1. clean Co(0001), ordered monolayer of the amine C8H19N (R-NH2 → RNH2*, R = octyl), 5.44 molecules per square nanometre, with 2 in the computational cell: rev-vdW-DF2 (remark: not checked against measurements; uncertain by about 0.2 μB) change in the ferromagnetic slab's spin magnetic moment on monolayer formation -0.2 μB per molecule